| Crystal | Case | Method | Remark | Result |
|---|---|---|---|---|
| bare AlN(10-10) | ordered monolayer of the amine C4H11N (R-NH2 → RNH2*, R = butyl), 2.59 molecules per nm², 2 per cell | rev-vdW-DF2 | protons moved, so the layer isn't quite the equation's product | number of gauche dihedrals in the tail chains 0 per cell; number of adsorbate–surface bonds averaged over the molecules 1.5 per molecule; average distance from the adsorbate's N to the surface Al atoms it is bonded to 1.99 Å |
| V_In near the In0.5Ga0.5As/InP(001) interface, with the In0.5Ga0.5As pseudomorphic | 5.1 Å into the In0.5Ga0.5As from interface 1, at a site bonded to 4 As | r²SCAN | one site in one model; shallow levels aren't counted; the defect moves or rebonds away from this site | equilibrium defect charge state across the full band gap of In0.5Ga0.5As 1 e |
| α-cristobalite SiO2(101) with 4.9 single silanols per nm² | band of the antisymmetric C-H stretch of CH3 bonded to In (4 modes per cell) at the reacting site after the step Hf-O-H* + InMe3 → Hf-O-InMe2* + CH4 (earlier: HfCl4 binds at O-H and loses Cl as HCl, then H2O replaces the grafted group's Cl with OH, releasing HCl (three times)), 1.6 nm² cell | r2SCAN+rVV10 | such values missed their lab check in r2SCAN+rVV10; the product may have lower forms | lower end of the band's harmonic frequency range 3123 cm⁻¹; highest harmonic normal-mode frequency within the band 3134 cm⁻¹ |
| amorphous InGaZnO4 with 6.9 OH per nm² | reaction OH* + H2S → SH* + H2O (surface group's replacement), 1.16 nm² cell | HSE06-D3(BJ)//r2SCAN+rVV10 | not checked against measurements; a higher saddle may lie on the way; one patch of a glass that a learned potential made; other bonds change too; the saddle covers only a later part of the step | activation barrier, largest rise from a minimum to a saddle 0.36 eV; saddle-point energy relative to the reactant asymptote -0.41 eV; overall ΔE‡ including the desorption step (greatest rise from any state to any that follows it) 0.94 eV |
| pristine (0001) facet of Ti | ordered monolayer of the phosphonic acid C8H19O3P (R-PO(OH)2 → RPO3H* + ½ H2, R = octyl), 3.37 molecules per nm², 1 per cell | optB88-vdW on rev-vdW-DF2 geometries | not checked against measurements; r2SCAN+rVV10's magnetism here may be an artefact; a packing that reacted further is lower, so the layer may not last; without spin, though the layer may be magnetic | energy change per molecule on reaction of the gas with the uncoated surface (negative if energy is released) -4.85 eV |
| gas-phase ligand exchange Ir(Me-amd)(CO)2 + Al(CH3)3 → Ir(CH3)(CO)2 + Al(Me-amd)(CH3)2 | Me-amd: N,N'-dimethylacetamidinate | transition-state theory with Eckart tunneling on ωB97M-V//ωB97X-D3(BJ) | not checked against measurements; one step's saddle wasn't found in DFT; overstated, as the saddle lies below the reactants; the pair may be trapped as a complex | log10 of the reaction efficiency k/k_coll at 100 °C in the high-pressure limit -3.7; log10 of the reaction efficiency k/k_coll at 200 °C in the high-pressure limit -3.8; log10 of the reaction efficiency k/k_coll at 300 °C in the high-pressure limit -4.3; log10 of the reaction efficiency k/k_coll at 400 °C in the high-pressure limit -4.5 |
| Ga1 N1 | Sc_Ga-N_i, charge +2, Cs symmetry | PBEsol at r2SCAN's lattice | - | bond length r(N–N) in the defect center 1.191 Å |
| calcium-doped Hf0.5Zr0.5O2 in the polar Pca2_1 phase, Ca on 6.25% of cation sites with compensating V_O on 3.12% of O sites | (111) film at +2% biaxial strain, one quasi-random Hf15Zr15Ca2O62 cell, uniform polarization reversal with the polar and spacer layers swapping roles | HSE06 on r2SCAN+rVV10 geometries | - | computed band gap (at the transition state) 5.4 eV |